First-principles data

r2SCAN+rVV10 gives monoclinic UO₂(O₂)·4H₂O in C2/c, No. 15 an average self-force constant of U of 784 N/m, an average self-force constant of O of 392 N/m and an average self-force constant of H of 248 N/m.

HSE06 with spin–orbit coupling predicts that mobile holes (h⁺) in tetragonal Ag₃CuIn₄Te₈ in P-4, No. 81 has an absolute Seebeck coefficient S(T = 600 K) at doping level N = 1e+18 cm⁻³ of 541 μV K⁻¹, an absolute Seebeck coefficient S(T = 600 K) at doping level N = 1e+19 cm⁻³ of 345 μV K⁻¹, an absolute Seebeck coefficient S(T = 600 K) at doping level N = 1e+20 cm⁻³ of 162 μV K⁻¹ and an absolute Seebeck coefficient S(T = 600 K) at doping level N = 1e+21 cm⁻³ of 58 μV K⁻¹.

DFT-r2SCAN gives monoclinic SrZrSi₂O₇ in C2, No. 5 (300 K) an upper cut-off frequency enclosing 50% of the integrated spectral thermal conductivity κ(ω) for 100 nm grains of 106 1/cm and an upper cut-off frequency enclosing 90% of the integrated spectral thermal conductivity κ(ω) for 100 nm grains of 370 1/cm.

r2SCAN+rVV10 predicts that K6MnSe4 in P63mc (at 300 K) has a phonon frequency below which 50% of the heat is carried of 28 1/cm and a phonon frequency below which 90% of the heat is carried of 86 1/cm.